| compound | space group | case | method | remark | result |
|---|---|---|---|---|---|
| tetragonal Sc2CuAg | P4/mmm, #123 | - | MS2 | doubtful: it includes the strain energy of another functional's geometry | heat of formation -0.27 eV per atom |
| monoclinic Li2ZnScInSe4S | Cm, #8 | - | r2SCAN | - | cell volume per atom 24.8 A^3/atom |
| NaGeSb | P63mc | -1% biaxial strain in the (0001) plane | r2SCAN | - | wavenumber of the lowest-lying optical phonon at the Brillouin zone centre (negative if imaginary) 32.96 cm^-1 |
| AlBN2 | R3m | -1.5% uniaxial strain along [0001] | r2SCAN | - | cell volume per atom 8.1 A^3/atom |
| trigonal Ta4Ti2C3 | P3m1, #156 | - | PET-OMAD-S (machine-learned potential) | - | wavenumber of the lowest-lying optical phonon at the Brillouin zone centre (negative if imaginary) 47.28 cm^-1 |
| In7PAs6 | R3m | at 8 GPa | r2SCAN | - | wavenumber of the lowest-lying optical phonon at the Brillouin zone centre (negative if imaginary) 23.98 cm^-1 |
| orthorhombic HfNiPtPd | Pmmm, #47 | - | SevenNet-l3i5 (machine-learned potential) | - | wavenumber of the lowest-lying optical phonon at the Brillouin zone centre (negative if imaginary) 94.13 cm^-1 |
| tetragonal AgNi2Ga | P4/mmm, #123 | constrained to the PdNi2Ga lattice | PBEsol | - | DOS near EF (about ±0.2 eV) 0.356 states/eV per atom; mean Fermi velocity ⟨vF⟩ 3.139 10⁵ m/s; highest spin moment of any atom 0.000 μB |
| hexagonal HfAu5 | P-62m, #189 | - | HSE06 | - | wavenumber of the lowest-lying optical phonon at the Brillouin zone centre (negative if imaginary) 53.71 cm^-1 |
| Sr4Au2AsP | P2/m | - | PET-MAD-S 1.6+D3(BJ) (machine-learned potential) | - | cell volume per atom 31.4 A^3/atom |
| rhombohedral CsN3 | R-3m, #166 | - | evGW0@r2SCAN | - | calculated bandgap 6.71 eV |
| Sc2Ni2Ge | Immm | +1% biaxial strain in the (010) plane | PET-OMAD-S (machine-learned potential) | without LO-TO splitting | highest-frequency Γ mode without LO–TO splitting 271 cm^-1 |